crystal, system, method, remark, result
gas-phase dissociative electron attachment e⁻ + FeCp(SiH3)(CO) → Fe(SiH3)(CO)⁻ + Cp, -, r2SCAN-D4//ωB97X-D3(BJ), not checked against measurements; the double hybrid and the other functionals disagree, thermodynamic energy threshold E_thr at 0 K 2.11 eV
alpha-cristobalite SiO2 (101) surface carrying 4.9 × 10¹⁴ single silanols/cm², "band of the Si-O stretch of O bonded to Hf and Si (one mode per cell) at the reacting site after the step O-H* + Hf(OMe)4 → O-Hf(OMe)3* + MeOH, cell covering 1.6 square nanometres", DFT-PBEsol, "not checked against measurements; the product may have lower forms; rough, from few k-points", "integrated IR absorption intensity per cell, summed over both in-plane polarisations 150 km/mol"
gaseous MgEtCl, name: chloro(ethyl)magnesium, binary-encounter-Bethe (BEB) theory on Hartree-Fock orbitals with an ωB97M-V threshold, not checked against measurements, total electron-impact ionization cross section at the peak 11.8 Å²; peak position of the electron-impact ionization cross section 66 eV
amorphous 3:1:1 indium-gallium-zinc oxide, "In atom (bonded to 5 O; to 6 O without the defect; 2.59 Å from the defect) at an O vacancy (charge 0; the missing O was bonded to 4 In; nearest metals In at 1.9 Å, In at 2.0 Å, In at 2.6 Å, In at 2.6 Å and In at 3.6 Å)", HSE06 on r2SCAN geometries, "such values missed their lab check, which had only other elements; a learned potential made the glass", ¹¹⁵In C_Q -243 MHz
amorphous 4:2:3 indium-gallium-zinc oxide, "O atom (bonded to 3 In and 1 Zn; 2.95 Å from the defect) at an O vacancy (charge +2; the missing O was bonded to 3 In and 1 Ga; nearest metals In at 2.0 Å, In at 2.4 Å, In at 2.7 Å, Ga at 2.9 Å and In at 3.2 Å)", DFT-r2SCAN, "not checked against measurements; a learned potential made the glass; without the cell's charged background, about 0.2 eV higher per unit of positive charge; with the core hole its sign may differ", initial-state ΔBE(O 1s) vs. the O mean in the defect-free film -0.37 eV; initial-state chemical shift of the O 1s XPS binding energy from the same atom's defect-free value -0.19 eV
bare (0001) surface of α-Al2O3, "surface Al atom (bonded to 3 O, and to Cl of the adsorbate; 0.6 Å above the adsorbate-free surface's top heavy atom; one of 2 alike) beside reacted SiH2Cl2 (split into SiH2 (on O) and 2 × Cl (on Al)), surface coverage 0.73 nm⁻²", r2SCAN ΔSCF on r2SCAN+rVV10 geometries, "its lab check passed, but had no case like this; its calibration, in a metal, may not carry over; other products may be lower", "Al 2p3/2 core ionization energy (relative to the vacuum level of the surface with no adsorbate, calibrated using one experimental peak) 78.47 eV"
amorphous TiO2 film surface with an areal OH density of 4.1/nm², "H2 adsorbed on a full inhibitor layer of butylphosphonic acid (bound by BuPO3H2 + OH* → PC4H10O3* + H2O; 3.4 per nm²), cell footprint 1.46 nm²", r2SCAN+rVV10, this method missed its lab check on layers' densities and losses; one patch of a glass that a learned potential made, ΔE_ads for the molecularly adsorbed state (negative = stable) -0.10 eV
H-terminated Si(001)-(2×1), "reaction H* + H* → H2(g) (recombinative desorption) at facing atoms of two dimer rows (Si-H and Ge-H), cell cross-section 2.36 nm² parallel to the surface", rev-vdW-DF2//r2SCAN+rVV10, not checked against measurements, reaction energy ΔE_r to the isolated products 1.97 eV
CoSi2(001)/Pca2_1-Hf0.5Zr0.5O2(001)/CoSi2(001) junction in short circuit with Si termination of both electrodes, "8 cation planes thick, ordered alloy, fluorite-type CoSi2 strained to fit the film, abrupt single-domain model, polarization counted from cubic fluorite, with 1 O removed for each outermost cation at its top interface, polarized toward the top interface", LDA on r2SCAN+rVV10 geometries, not checked against measurements; the electrode is strained by up to 5.1%, change in electron barrier height at the top interface relative to the stoichiometric interface -0.82 eV
otherwise clean Si(001)-2×1 with one Ga atom at the other end of the first atom's dimer, "reaction H* + H* → H2(g) (recombinative desorption) at neighbouring atoms of two dimers in one row (Si-H and Si-H), cell cross-section 2.36 nm² parallel to the surface", transition-state theory on HSE06-D3(BJ)//r2SCAN+rVV10, r2SCAN+rVV10 missed its lab check on barriers; a bare dimer is flat rather than buckled in some state, "log10 of the rate coefficient for crossing the barrier, in s⁻¹, at 400 °C -2.3; log10 of the rate coefficient for crossing the barrier, in s⁻¹, at 600 °C 1.5; log10 of the rate coefficient for crossing the barrier, in s⁻¹, at 800 °C 3.8; log10 of the rate coefficient for crossing the barrier, in s⁻¹, at 1000 °C 5.5"
gas-phase dissociative electron attachment e⁻ + BF3(NHMe2) → BF2(NHMe2)⁻ (as loosely held pieces) + F, -, ωB97M-V//ωB97X-D3(BJ), not checked against measurements, thermodynamic energy threshold E_thr at 0 K 6.86 eV
gaseous Ni(C2H4)(CO)3, name: tricarbonyl(ethylene)nickel, r2SCAN-D4//ωB97X-D3(BJ), not checked against measurements; the double hybrid and the other functionals disagree, VIE 8.31 eV; ionization energy (adiabatic) 8.20 eV